{"formula": "hexagonal Mn3Ge", "sg": "P6_3/mmc", "xc": "HISS", "remark": "doubtful", "mean atomic volume [Å³/atom]": 17.2}
{"formula": "NiMn", "sg": "Pmmn", "xc": "DFT (LDA)", "density of states within about 0.4 eV of the Fermi energy [states/eV per atom]": 1.486}
{"formula": "FeSi-type RuSi", "sg": "P213", "case": "+3% uniaxial strain along [001]", "xc": "CHGNet 0.3.0 (machine-learned potential)", "lowest zone-centre optic mode frequency (negative when imaginary) [1/cm]": 74.94}
{"formula": "BaSrNb2O6", "sg": "Fm-3m", "case": "at 7.5 GPa", "xc": "TM", "density of states within about 0.2 eV of the Fermi energy [states/eV per atom]": 0.236}